Calculated properties

formula & case & method & remark & result \\
\hline
OH-terminated amorphous HfO$_{2}$ (6.7 OH nm⁻²) & reaction O-H* + HfCp(NMe2)3 → O-Hf(C5H5)(NMe2)2* + HNMe2 (HfCp(NMe2)3 = (cyclopentadienyl)tris(dimethylamido)hafnium) at a full inhibitor layer of acetic acid (bound by AcOH + OH* → C2H3O2* + H2O; 6.7 per nm²), less one molecule per cell,, cell footprint 1.19 nm², gas pressure set to 10 Pa & transition-state theory on r²SCAN+rVV10 & not checked against measurements; a surface atom is drawn up, over an unknown barrier; from a constrained structure, not a true saddle; one patch of a glass that a learned potential made; other bonds change too; the inhibitors move aside, over an unknown barrier; the top may be a constrained point on the way into the layer; with estimated vibrations & log10 of the reverse rate constant in s⁻¹ (250 °C) -4.8 \\
clean TiN (100) facet & reaction [C2H5S]* + Ru(EtCp)2 → EtCp* + [C2H5S]Ru(EtCp) (Ru(EtCp)2 = bis(ethylcyclopentadienyl)ruthenium) at a full inhibitor layer of diethyl disulfide (bound by Et2S2 → 2 C2H5S*; 2.8 per nm²), A = 1.78 nm² per cell & rev-vdW-DF2//r²SCAN+rVV10 & not checked against measurements; from a constrained structure, not a true saddle & transition-state energy (relative to the separated reactants) 4.82 eV \\